First-principles data

CuHgTe2 (116) surface (space group I-42d, no. 122) by r2SCAN+rVV10 => surface formation energy 0.41 J/m^2
Heusler Co2NbAl (space group Fm-3m), (111) surface by r2SCAN+rVV10 => surface formation energy 3.27 J/m^2
CrAl3 (110) surface (space group I4/mmm, no. 139) by DFT (r2SCAN) => surface formation energy 1.64 J/m^2
CaLu2O4 (space group Pnma), (100) surface by DFT (r2SCAN) => surface formation energy 1.21 J/m^2
Ni5Ir (space group C2/m), (001) surface by DFT (r2SCAN) => surface formation energy 2.57 J/m^2
CuBSeS (space group Cc), (010) surface by DFT (r2SCAN) => surface formation energy 0.27 J/m^2
Fe4CoAl (10-12) surface (space group P3m1, no. 156) by DFT (r2SCAN) => surface formation energy 2.46 J/m^2
Ti4C3N (01-18) surface (space group R-3m, no. 166) by DFT (r2SCAN) => surface formation energy 1.66 J/m^2
Mg6Ge2Si (015) surface (space group Immm, no. 71) by DFT (r2SCAN) => surface formation energy 0.77 J/m^2
Rb2Te2 (space group Pbam), (031) surface by r2SCAN+rVV10 => surface formation energy 0.32 J/m^2
Ba2CdAs2 (130) surface (space group Cmc21, no. 36) by r2SCAN+rVV10 => surface formation energy 0.68 J/m^2
Ca4Ti4O11 (space group P1), (001) surface by DFT (r2SCAN) => surface formation energy 1.10 J/m^2
In2Te2S (11-23) surface (space group R3m, no. 160) by r2SCAN+rVV10 => surface formation energy 0.29 J/m^2
Mg2O(SO4) (space group C2/m, no. 12), (101) surface plane by DFT (r2SCAN) => surface formation energy 0.65 J/m^2
Nd2OsSi2 (20-1) surface (space group C2/m, no. 12) by r2SCAN+rVV10 => surface formation energy 1.02 J/m^2
MgMnTe2 (112) surface (space group P-4m2, no. 115) by r2SCAN+rVV10 => surface formation energy 0.49 J/m^2
scandium iodide (10-17) surface (space group R-3, no. 148) by r2SCAN+rVV10 => surface formation energy 0.20 J/m^2
HfMoP (10-11) surface (space group P-62m, no. 189) by DFT (r2SCAN) => surface formation energy 2.65 J/m^2
MgMo3S4 (101) surface (space group P1, no. 1) by DFT (r2SCAN) (remark: may be polar) => surface formation energy 0.77 J/m^2
TiV5 (111) surface (space group P-1, no. 2) by DFT (r2SCAN) => surface formation energy 2.27 J/m^2
Ti2SnO6 (311) surface (space group Pbcn, no. 60) by r2SCAN+U+rVV10 => surface formation energy 1.42 J/m^2
Ba4Hf3O10 (001) surface (space group I4/mmm, no. 139) by DFT (r2SCAN) => surface formation energy 0.57 J/m^2
Pt9In2Bi (112) surface (space group P4/mmm, no. 123) by DFT (r2SCAN) => surface formation energy 1.40 J/m^2
KCuSe2 (012) surface (space group Pmmm, no. 47) by r2SCAN+rVV10 => surface formation energy 0.38 J/m^2